First-principles data

When CdMnPtO6 [P-31c] is calculated with r2SCAN, the abs(m_spin) on Mn (SOC) is 2.40 μB, the abs(m_spin) on Pt (SOC) is 0.38 μB, the abs(m_spin) on O (SOC) is 0.16 μB and the net spin moment with SOC is 1.26 μB per formula unit.
When 1T-Ta₂CS₂ is calculated with r2SCAN+rVV10, the free-carrier plasma frequency is 4.17 eV, the root mean square (RMS) electron velocity on the Fermi surface is 6.45 ×10⁵ m/s, the bulk resistivity × electron mean free path is 19.7 ×10⁻¹⁶ Ω m², the ωp,min is 1.03 eV, the max. plasma freq. is 5.05 eV and the resistivity × MFP along the best axis is 13.5 ×10⁻¹⁶ Ω m².
When monoclinic Sc₄FeBi [C2/c] is calculated with r2SCAN, the resistivity–mean free path product along the worst axis is 65.9 ×10⁻¹⁶ Ω m² and the current spin polarisation P is -35 %.
We ran r2SCAN on tetragonal SrLa₂Mg [P4mm] and found that its resistivity–mean free path product along the worst axis is 23.2 ×10⁻¹⁶ Ω m² and its current spin polarisation P is -26 %.
When rhombohedral SrNiCu₂ [R-3m] is calculated with r2SCAN, the electric field gradient Vzz at Sr is -9.19 ×10²¹ V/m², the asymmetry parameter of the electric field gradient at Sr is 0.00, the size of the Sr NMR quadrupolar coupling CQ is 67.8 MHz, the frequency of the uppermost Sr NQR line is 11.3 MHz, the electric field gradient Vzz at Ni is 0.96 ×10²¹ V/m² and the asymmetry parameter of the electric field gradient at Ni is 0.00.
When orthorhombic ordered LaIn₀.₅Al₀.₅ [Imm2] is calculated with r2SCAN, the number of 5d electrons per lanthanum atom in filled states is 2.3, the centroid of the occupied La 5d PDOS (EF = 0) is -1.44 eV, the number of 4f electrons per lanthanum atom in filled states is 0.1, the centroid of the occupied La 4f PDOS (EF = 0) is -0.93 eV, the number of 5s electrons per indium atom in filled states is 1.1 and the centroid of the occupied In 5s PDOS (EF = 0) is -5.50 eV.
We ran r2SCAN on NbCoAu [Cmcm] and found that its mean net atomic charge of Nb from Bader analysis is 1.21 e, its mean net atomic charge of Co from Bader analysis is -0.59 e and its mean net atomic charge of Au from Bader analysis is -0.62 e.
When orthorhombic Sc₂TiRh₃ [Cmmm] is calculated with r2SCAN, the orbital-resolved DOS at EF for Sc 3d (eV⁻¹ per Sc atom) is 0.42, the orbital-resolved DOS at EF for Ti 3d (eV⁻¹ per Ti atom) is 1.23 and the orbital-resolved DOS at EF for Rh 4d (eV⁻¹ per Rh atom) is 0.57.